DFT results

| crystal | space group | case | method | remark | result |
|---|---|---|---|---|---|
| fluorite-type CoSi2 | Fm-3m | r2SCAN structure | DFT-PBEsol | - | product of bulk resistivity and electron mean free path, ρ₀λ, for constant mean free path 9.23 ×10⁻¹⁶ Ω m² |
| single aluminum solute atom on a substitutional site 2.2 Å below the (110) surface of tungsten | - | - | BEEF-vdW on rescaled rev-vdW-DF2 geometries | the same calculation in rev-vdW-DF2 missed its lab check on pure metals | substitutional formation energy E_form (Al supplied by solid aluminum, W removed to solid tungsten) 0.20 eV; energy change on moving the impurity to this site from an equivalent site 4.4 Å below the surface 0.13 eV |
| Zr(NMe2)4 adsorbed on bare α-Al2O3(0001) | - | undissociated, 0.73 molecules/nm² | r²SCAN+rVV10 | - | min. d(Zr–O), adsorbate Zr to surface O 2.37 Å; min. d(N–Al), adsorbate N to surface Al 1.89 Å; largest change in d(Zr–N) from the free to the adsorbed molecule 0.295 Å; largest change in d(C–N) from the free to the adsorbed molecule 0.041 Å; largest change in d(C–H) from the free to the adsorbed molecule -0.016 Å |
| the reaction RuOF4* + Si* → RuOF3* + SiF* on Ru(0001) | - | - | harmonic transition-state theory on optB88-vdW//rev-vdW-DF2 | the same calculation in rev-vdW-DF2 missed its lab check on barriers | lg(k_f/s⁻¹) at 200 °C, site-normalised, unit coverages 9.1; lg(k_f/s⁻¹) at 300 °C, site-normalised, unit coverages 9.8; lg(k_f/s⁻¹) at 400 °C, site-normalised, unit coverages 10.4; common logarithm of the rate constant of the back reaction in s⁻¹ per site, at 300 °C and unit coverages -5.6 |
| amorphous phase of In-Ga-Zn-O with 1:1:2 cation stoichiometry | - | In atom (bonded to 5 O at 2.03 to 2.50 Å), pristine, quenched model 1 | r²SCAN with semicore states | such values missed their lab check, which had only other elements; a learned potential made the glass | ¹¹⁵In quadrupolar coupling constant C_Q -233 MHz |
| amorphous In2O3 | - | In atom (bonded to 6 O; 3.62 Å from the defect) at interstitial H (charge +1; as a hydroxyl; nearest metals In at 2.6 Å, In at 2.6 Å, In at 2.6 Å, In at 3.1 Å and In at 3.5 Å) | DFT (r2SCAN) | not checked against measurements; a learned potential made the glass; without the cell's charged background, about 0.2 eV higher per unit of positive charge; with the core hole its sign may differ | initial-state In 1s core-level binding energy shift relative to the In average in the defect-free film -0.06 eV; defect-induced initial-state shift in the In 1s binding energy of the same atom 0.01 eV |
| CNC(CH2)NC* dissociation into CNCNC* and CH2* on Ni(111) | - | - | RPBE//rev-vdW-DF2 | not checked against measurements | ΔE_r (each adsorbed species calculated separately) 2.09 eV |
| NiAl (110) surface, bare before adsorption, with 1.1 × 10¹⁴ I atoms/cm² adsorbed | - | surface area of 0.92 nm² per cell | RPBE//r²SCAN+rVV10 | r2SCAN+rVV10 missed its lab check on level shifts | electron work function 4.38 eV; work function change relative to the unmodified surface -0.24 eV |
| amorphous SiO2 surface with an OH density of 4.1 nm⁻² | - | RuO4 adsorbed on a full inhibitor layer of octylphosphonic acid (bound by OctPO3H2 + OH* → PC8H18O3* + H2O; 4.1 per nm²), less one molecule per cell,, A = 1.45 nm² per cell | transition-state theory on HSE06-D3(BJ)//r²SCAN+rVV10 | not checked against measurements; one patch of a glass that a learned potential made; the reference layer relaxed to a lower form; the slab has a lower form; with estimated vibrations | Arrhenius activation energy E_a,des for desorption of the intact molecule, T = 250 °C 0.46 eV; log10 of the rate constant for non-dissociative desorption in s⁻¹ at 150 °C 9.9; log10 of the rate constant for non-dissociative desorption in s⁻¹ at 250 °C 10.9; log10 of the rate constant for non-dissociative desorption in s⁻¹ at 350 °C 11.6 |
| amorphous In-Ga-Zn oxide (In:Ga:Zn = 2:1:1) | - | defect-free, quenched sample 6 | LAK ΔSCF on r²SCAN geometries | such values missed their lab check; a learned potential made the glass | avg. O 1s − In 3d BE separation shift (sample minus In2O3 crystal) 0.11 eV; Δ[E_B(O 1s) − E_B(Ga 2p)] (mean binding energies, relative to crystalline β-Ga2O3) -0.34 eV; avg. O 1s − Zn 2p BE separation shift (sample minus ZnO crystal) -0.48 eV |
| gas-phase reaction Al(Me-amd)(CH3)2 → Al(CH3)3 + CH3NCNCH3 | - | Me-amd: N,N'-dimethylacetamidinate | rev-vdW-DF2//PBE0-D3(BJ) | not checked against measurements | heat of reaction, ΔH, at 298 K 250.3 kJ/mol |
| the aqueous conversion of [Fe(C2H3O3)(H2O)4]²⁺ (octahedral, sextet, ligand bound by 1 alcohol O and 1 carboxyl O, protonated at carboxyl O) to [Fe(C2H3O3)(H2O)5]²⁺ (octahedral, sextet, ligand bound by 1 alcohol O, protonated at carboxyl O) | - | balanced by liquid water; ligand, in any protonation state: glycolate | LC-ωPBE-D3(BJ)/SMD//B3LYP-D4 with no outer waters | not checked against measurements | Gibbs energy change under standard-state conditions at 25 °C 13.9 kJ/mol |
| gallium antimonide (GaSb) | F-43m | extrinsic SF on (111) | LDA on r²SCAN geometries | - | fault-induced potential step ΔV (electron potential energy), crossing towards the cation face -0.019 eV |
| CH3C(CH)(CH3)N* → CH3C(CH)CH3* + N* on the Si-terminated (10-11) surface of hexagonal MoSi2 | - | - | rev-vdW-DF2 | this method missed its lab check | reaction barrier measured from the adsorbed reactant 0.90 eV |
| gas-phase dissociation SiEt3Cl → SiEt2Cl + C2H5 | - | - | PBE0-D3(BJ)//ωB97X-D3(BJ) | not checked against measurements | D_0 3.61 eV |
| amorphous InGaZnO4 of low density (5.24 g/cm³) | - | In atom (neighbours O at 2.10, 2.14, 2.17, 2.19, 2.25 and 2.33 Å; nearest metal Zn at 3.00 Å), defect-free, quenched sample 2 | LAK ΔSCF on r²SCAN geometries | not checked against measurements; a learned potential made the glass | In 3d core-level binding energy shift relative to the In average in the defect-free film -0.01 eV |
| amorphous Si3N4 with surface densities of 4.3 NH2 and 4.3 NH per nm² | - | tetrakis(tert-butoxo)hafnium adsorbed, 2.33 nm² supercell, gas pressure 10 Pa | transition-state theory on optB88-vdW//r²SCAN+rVV10 | not checked against measurements; one patch of a glass that a learned potential made; the slab has a lower form | base-10 logarithm of the equilibrium fractional coverage of the intact adsorbate at 250 °C, without reactions -5.2 |
| a single Mn adatom on θ-TaN(0001), with a full layer of NH in the places of the next N | - | - | rev-vdW-DF2 | an idealized termination | minimum adatom–N distance in the ground-state adsorption geometry 1.97 Å; adatom z coordinate at its ground-state site, with the clean surface's topmost atom at z = 0 0.03 Å; Bader charge in the most favourable adsorption site 0.93 e; adatom spin moment magnitude (Hirshfeld) at the preferred adsorption site 4.05 μ_B |
| [HfF(H2O)7]3+ + F- = [HfF2(H2O)6]2+ + H2O (aqueous) | - | - | PBE0-D3(BJ)/SMD//B3LYP-D4 with 12 explicit outer waters | the same calculation in ωB97M-V/SMD missed its lab check; the method's mean absolute error on like measurements is 2.2 log units | common logarithm of the equilibrium binding constant at 25 °C 4.2 |
| a shorted capacitor of wurtzite AlN (0001) between W-ended WN(0001) electrodes | - | 8 cation planes thick, NiAs-type WN strained to fit the film, abrupt single-domain model | PBEsol with a finer k-mesh on r²SCAN+rVV10 geometries | the same calculation in r2SCAN+rVV10 missed its lab check; includes any change in the interface's bonding | ΔΦ_B for electrons (P away from electrode − P toward electrode) -0.71 eV |
| gaseous Pt(dmp)2 | - | dmp: 3-dimethylaminopropyl | ωB97M-V//PBE0-D3(BJ) | - | multiplicity (2S + 1) of the ground state 1 |
| bare MgO(100) | - | ligand transfer O* + SF4 → O-SF3* + F*, which hands F to a top Mg atom (originally bonded to 5 O), 1.41 nm² cell | ωB97M-V//r²SCAN+rVV10 | not checked against measurements | E_ads before reaction (negative = bound) -1.18 eV; reaction energy with the separated reactants as the zero of energy -0.84 eV; reaction energy from the separated reactants to the product, at the best site found -1.05 eV |
| the reaction HCOOH* → COOH* + H* on Mo(110) precovered with 5.3 Cl per nm² | - | 1.12 nm² cell | harmonic transition-state theory on r²SCAN+rVV10//rev-vdW-DF2 | the same calculation in rev-vdW-DF2 missed its lab check on clean surfaces' barriers; the layer rearranges into a higher form than its reference, and a lower one may exist; the barrier may be too high, as the path starts above the reactants' lowest state | log10 k_f(200 °C) in s⁻¹ 11.0; log10 k_f(300 °C) in s⁻¹ 11.4; log10 k_f(400 °C) in s⁻¹ 11.6 |
| C_i at the Σ3 (112)[1-10] STGB in CsCl-type RuAl | - | solute concentration per unit boundary area: 4.59 nm⁻² | DFT (r2SCAN) | - | minimum C-Ru internuclear distance 1.94 Å; minimum C-Al internuclear distance 2.03 Å; net atomic charge of the C solute from Bader analysis -1.59 e; expansion normal to the boundary relative to the clean boundary 0.30 Å |
| amorphous HfO2 with 6.7 OH per nm² | - | reaction [C2H2N3]* + Hf(NMe2)4 → NMe2* + [C2H2N3]Hf(NMe2)3* (Hf(NMe2)4 = tetrakis(dimethylamido)hafnium) at a full inhibitor layer of 1,2,4-triazole (bound by triazole + OH* → C2H2N3* + H2O; 4.2 per nm²), less one molecule per cell,, 1.19 nm² cell | HSE06-D3(BJ)//r²SCAN+rVV10 | not checked against measurements; from a constrained structure, not a true saddle; one patch of a glass that a learned potential made | transition-state energy relative to the separated reactants -0.10 eV; barrier height measured from the adsorbed state 1.12 eV |
| amorphous phase of In-Ga-Zn-O with 2:1:3 cation stoichiometry | - | Zn atom (bonded to 5 O at 1.96 to 2.16 Å), pristine, quenched model 2 | HSE06 on r²SCAN geometries | such values missed their lab check; a learned potential made the glass | nuclear quadrupole coupling constant C_Q of ⁶⁷Zn 30.6 MHz |
| substrate-free ZrO2 film 2 cation layers thick, cut parallel to the (111) plane of the monoclinic P21/c crystal | - | with 4 adsorbed H2O per face in a 49 Å² surface unit cell | r²SCAN+rVV10 | not checked against measurements | percent change in the distance between cation planes 1 and 2 with respect to the bulk (counting inward from each surface and averaging the two) 0.4 % |
| Be + Lu system (two neutral atoms in free space) | - | lowest electronic state found, head-on collision, vs. center-of-mass energy | scalar-relativistic ωB97M-V | not checked against measurements | minimum approach distance at an energy of 1 eV 2.051 Å; minimum approach distance at an energy of 3 eV 1.766 Å; minimum approach distance at an energy of 10 eV 1.357 Å; minimum approach distance at an energy of 30 eV 1.063 Å; minimum approach distance at an energy of 100 eV 0.794 Å; minimum approach distance at an energy of 300 eV 0.573 Å |
| Si-Si bond oxidation in an aqueous medium with HO2⁻ as the oxidant (silicon represented by a Si(OH)3-SiH3 cluster) | - | 3 additional explicit water molecules, 1 M etchant, stepwise oxidation | DLPNO-CCSD(T)/CBS//B3LYP-D4 plus ωB97M-V/SMD solvation | this method missed its lab check | activation free energy at 25 °C (largest rise from the reactants or any earlier minimum) 27.8 kJ/mol; log10 of the per-bond transition state theory rate in s⁻¹ at 25 °C in 1 M etchant 7.9 |
| the gas-phase reaction CI3 → CI2 + I | - | - | a collision-limit estimate on ωB97M(2)//PBE0-D3(BJ) | not checked against measurements | log10 of the upper limit to the high-pressure-limit rate constant (s⁻¹) at 200 °C -4.9; log10 of the upper limit to the high-pressure-limit rate constant (s⁻¹) at 300 °C -1.2; log10 of the upper limit to the high-pressure-limit rate constant (s⁻¹) at 400 °C 1.4 |
| head-to-tail 90° domain wall on (101) in tetragonal PbTiO3 | - | - | LDA on r²SCAN+rVV10 geometries | not checked against measurements | domain wall formation energy (DWE) 74.3 mJ/m² |
| clean (111) surface of Rh | - | reaction Cl* + H* → HCl (ligand's removal by adsorbed hydrogen; following HCl → Cl* + H*), A = 0.99 nm² per surface cell | transition-state theory on r²SCAN+rVV10 | not checked against measurements; r2SCAN+rVV10's magnetism here may be an artefact; the products lie above the transition state | common logarithm of the reaction rate constant over the barrier (s⁻¹) at T = 100 °C -8.6; common logarithm of the reaction rate constant over the barrier (s⁻¹) at T = 200 °C -3.6; common logarithm of the reaction rate constant over the barrier (s⁻¹) at T = 300 °C -0.4; common logarithm of the reaction rate constant over the barrier (s⁻¹) at T = 400 °C 1.9 |